Simulation summary

Crystal & Symmetry & System & Theory & Remark & Result \\
\hline
SnPt3SSe7 & P3m1 & neutral Se vacancy (site 5 of 7), 48-atom cell & r²SCAN & - & average DOS within approximately ±0.4 eV of the Fermi level 0.194 states/eV per atom \\
Ge$_{3}$Ni$_{2}$Ta & P4/mmm, No. 123 & - & r²SCAN & - & average DOS within approximately ±0.4 eV of the Fermi level 0.586 states/eV per atom \\
Al$_{3}$AuSc$_{2}$ & P6$_{3}$/mmc, No. 194 & - & HSE06 & - & average DOS within approximately ±0.4 eV of the Fermi level 0.598 states/eV per atom \\
CoPtNi2Al2 & P4mm & Cu substituting for Co, 1 in 4 & PBEsol & - & average DOS within approximately ±0.4 eV of the Fermi level 0.777 states/eV per atom; DOS spin polarization near E$_{F}$ -21.68 %; total spin moment per cell 3.308 Bohr magnetons; largest on-site spin moment 1.255 Bohr magnetons \\
Ca$_{2}$Nb$_{3}$O$_{8}$ & C2/m, No. 12 & - & PBEsol & doubtful: a missing or small moment may come from starting with too little spin, or none & average DOS within approximately ±0.4 eV of the Fermi level 0.290 states/eV per atom \\
Cu$_{2}$HfMg$_{2}$O$_{8}$Si & C2/m, No. 12 & - & SOGGA & - & average DOS within approximately ±0.4 eV of the Fermi level 0.456 states/eV per atom; DOS spin polarization near E$_{F}$ -67.23 %; largest on-site spin moment 0.589 Bohr magnetons \\
Al$_{4}$MnPd$_{2}$ & C2/m, No. 12 & - & TM & - & average DOS within approximately ±0.4 eV of the Fermi level 0.512 states/eV per atom; DOS spin polarization near E$_{F}$ -37.82 %; largest on-site spin moment 2.900 Bohr magnetons \\
Al$_{3}$NiPt$_{2}$ & R3m, No. 160 & - & HISS & - & average DOS within approximately ±0.4 eV of the Fermi level 0.331 states/eV per atom \\
Ag$_{5}$InSn & C2/c, No. 15 & aluminum substituting for indium, 1 in 4 & HSE06 & - & average DOS within approximately ±0.4 eV of the Fermi level 0.226 states/eV per atom \\
Mo$_{3}$Ta & P4/nmm, No. 129 & titanium substituting for tantalum, 1 in 8 & HSE06 & - & average DOS within approximately ±0.4 eV of the Fermi level 0.341 states/eV per atom \\
IrSn & P$\bar{3}$m1, No. 164 & sodium substituting for tin, 1 in 18 & HSE06 & - & average DOS within approximately ±0.4 eV of the Fermi level 0.291 states/eV per atom \\
SrCo2PAs & I4mm & Ir substituting for Co, 1 in 10 & LDA & - & average DOS within approximately ±0.4 eV of the Fermi level 0.755 states/eV per atom; DOS spin polarization near E$_{F}$ 5.77 %; total spin moment per cell 1.946 Bohr magnetons; largest on-site spin moment 0.274 Bohr magnetons \\